Crystal & Symmetry & Theory & Centre of the filled Ni d states [eV] \\
\hline
nickel ditelluride (NiTe2) & No. 205 & r2SCAN+rVV10 & -2.37 \\